Simulation summary

Experimentally, TlBr (cubic, Pm-3m) has a density of 7.557 g/cm³ (290.3 K). Within rev-vdW-DF2, orthorhombic TlBr in Cmcm is found to have a volumetric mass density of 7.01 g cm⁻³ and a formation energy with respect to competing phases of -168 meV atom⁻¹.
orthorhombic Na2BeI4 in Fddd was studied in r²SCAN+rVV10, where its E_form equals -1.07 eV atom⁻¹.